hcp Sc (space group P63/mmc) | DFT (r2SCAN) | density of electronic states g(E) within roughly 0.4 eV on either side of the Fermi level: 1.677 states/eV per atom | arithmetic mean of the Voigt and Reuss shear moduli: 29.24 GPa | Young's modulus (Voigt–Reuss–Hill average): 74.66 GPa | elastic stiffness constant C11: 100.2 GPa | elastic stiffness constant C12: 44.14 GPa | elastic stiffness constant C13: 28.98 GPa; vs measured: shear modulus 29.1 GPa (hexagonal), Young's modulus 74.4 GPa (hexagonal), C11 99.3 GPa (hcp, single crystal, 298 K), C12 45.7 GPa (α, hexagonal close-packed, single crystal, 293 K, adiabatic), C13 29.4 GPa (single crystal)
cubic scandium nitride (ScN) (space group Fm-3m, no. 225), +2% uniaxial deformation along [111], cell otherwise fixed | DFT-PBE | density of electronic states g(E) within roughly 0.2 eV on either side of the Fermi level: 0.025 states/eV per atom
Si2N2O (space group Cmc21), -2% uniaxial strain along [100] | DFT-PBE | calculated bandgap: 5.05 eV
trigonal CdHgSSe (space group P3m1, no. 156) | DFT (LDA) | bulk elastic modulus: 70 GPa
monoclinic HfZrNi₂Si₄ (space group Pm, no. 6), (001)-plane biaxial strain: -3% | DFT (LDA) | length of lattice vector a: 4.969 angstrom | lattice parameter b: 3.702 angstrom | lattice parameter c: 5.795 angstrom | theoretical density: 7.782 g cm⁻³ | average nearest-neighbor distance ⟨d_NN⟩: 2.401 angstrom | shortest Ni nearest-neighbour distance: 2.327 angstrom
Cs2Sn2Cl3Br3 (space group Pmm2) | DFT-PBEsol | reciprocal of the direction-averaged inverse hole effective mass: 0.046 m₀
YHfC2 (space group R-3m) | r²SCAN+SOC | volume: 14.2 A^3/atom
cubic Ru₂FePb (space group Fm-3m, no. 225) | DFT (r2SCAN) | enthalpy of formation: 0.26 eV per atom
orthorhombic Ni₂InSb (space group Pmn2₁, no. 31), +2% strain applied along the [100] axis | DFT-PBE | density of electronic states g(E) within roughly 0.2 eV on either side of the Fermi level: 0.382 states/eV per atom | E_strain: 0.685 meV per atom | tension-positive uniaxial stress: 0.615 GPa
orthorhombic CdZnGeO₄ (space group Imma, no. 74), at the lattice parameters of CdZnSiO₄ | DFT-PBEsol | average nearest-neighbor distance ⟨d_NN⟩: 1.940 angstrom | ⟨d⟩ from the Ge site to its 6 NNs: 1.931 angstrom
monoclinic Ga₄PSb₂As (space group Pm, no. 6) | DFT-PBEsol | ⟨d⟩ from the Ga site to its 4 NNs: 2.526 angstrom
TiSnSSe3, sheet | DFT (r2SCAN) | work function: 5.86 eV
trigonal Ta₃VSe₈ (space group P3m1, no. 156) | HSEsol | magnetization M: 0.23 Bohr magnetons per atom
Ga4Te2SeS (space group P3m1), -2.4% biaxial strain in the (0001) plane | PBE+D3(BJ) | length of lattice vector a: 3.808 angstrom | lattice parameter c: 16.33 angstrom | theoretical density: 5.223 g cm⁻³ | average nearest-neighbor distance ⟨d_NN⟩: 2.476 angstrom | shortest S nearest-neighbour distance: 2.409 angstrom | longest S–neighbour distance in the first coordination sphere: 2.409 angstrom
rhombohedral Ba₃Mg₂ZnB₃O₉F₃ (space group R3, no. 146) | SevenNet-0 (machine-learned potential) | enthalpy of formation: -2.86 eV per atom
HfZr3Si4Se4 (space group I4mm) | MACE-MPA-0 (machine-learned potential) (remark: doubtful: it relaxed to a cell whose proportions differ from the given one's by over 8%) | frequency of the lowest Γ-point optical mode (negative values denote imaginary frequencies): 99.77 cm⁻¹
hexagonal TaCu (space group P6₃/mmc, no. 194) | PET-OMat-S (machine-learned potential) | frequency of the lowest Γ-point optical mode (negative values denote imaginary frequencies): 108.2 cm⁻¹
naumannite (silver selenide), (001)-plane biaxial strain: -0.75% | DFT (r2SCAN) | longest Ag–neighbour distance in the first coordination sphere: 3.603 angstrom | lattice strain perpendicular to the (001) planes: 1.339 %
rhombohedral magnesium gallate (MgGa₂O₄) (space group R3m, no. 160) | DFT-PBEsol | calculated min. direct gap: 2.291 eV
cristobalite-type boron phosphate, +1% strain applied along the [100] axis | DFT-PBE (remark: doubtful) | reciprocal of the direction-averaged inverse hole effective mass: 3.845 m₀
orthorhombic sodium ferrate (Na₂FeO₄) (space group Cmcm, no. 63), (001)-plane biaxial strain: -2.4% | DFT-PBE | magnetization M: 0.29 Bohr magnetons per atom
trigonal RuCoNiSi₆ (space group P3m1, no. 156), -0.75% strain applied along the [0001] axis | DFT-PBE | density of electronic states g(E) within roughly 0.2 eV on either side of the Fermi level: 0.377 states/eV per atom | E_strain: 0.382 meV per atom | tension-positive uniaxial stress: -1.304 GPa
tetragonal W₃MoO₁₂ (space group P4/mmm, no. 123) | PET-MAD-S 1.6 (machine-learned potential) | elastic stiffness constant C44: 63.64 GPa | Poisson's ratio from the Hill-averaged bulk and shear moduli: 0.273 | longitudinal wave velocity of the polycrystalline aggregate: 7.656 km/s | S-wave velocity of the polycrystalline material: 4.277 km/s | elastic Debye temperature θ_D: 593.0 K
PbSi3Ge4 (space group Amm2) | SevenNet-0 (machine-learned potential) | volume: 24.6 A^3/atom
1T-platinum diselenide, +2.25% [1-100]/[0001] shear strain | DFT (LDA) | density of electronic states g(E) within roughly 0.2 eV on either side of the Fermi level: 0.262 states/eV per atom
cubic perovskite lead metastannate | DFT (LDA) | theoretical density: 9.431 g cm⁻³ | length of lattice vector a: 4.038 angstrom | ⟨d⟩ from the Sn site to its 6 NNs: 2.019 angstrom; vs measured: PbSnO3 (phase not stated): density 8.1 g/cm³
PdNb₂S₃Se₃, 2D sheet | DFT (r2SCAN) | calculated bandgap: 0.00 eV
orthorhombic Mg₃Mn₄O₇ (space group Immm, no. 71), (100)-plane biaxial strain: -3.6% | PET-OMat-S (machine-learned potential) | volume: 10.3 A^3/atom
Na2GeO3 (space group Cmc21), +1.5% biaxial strain in the (001) plane | vdW-DF-cx | calculated bandgap: 3.20 eV
orthorhombic TaNbAsP (space group Imm2, no. 44), (001)-plane biaxial strain: +1.5% | r²SCAN+rVV10 (remark: doubtful: the average over energy may be far from the value at the Fermi level itself, and can even change the other way) | density of electronic states g(E) within roughly 0.2 eV on either side of the Fermi level: 0.157 states/eV per atom
tetragonal RuPdNiSi₆ (space group I4mm, no. 107) | DFT-PBE | theoretical density: 5.384 g cm⁻³ | average nearest-neighbor distance ⟨d_NN⟩: 2.404 angstrom | length of lattice vector a: 3.913 angstrom | lattice parameter c: 17.51 angstrom | ⟨d⟩ from the Pd site to its 8 NNs: 2.514 angstrom
orthorhombic KScTi₂O₆ (space group Amm2, no. 38) | DFT-PBEsol (remark: doubtful) | effective mass of electrons: 2.19 m₀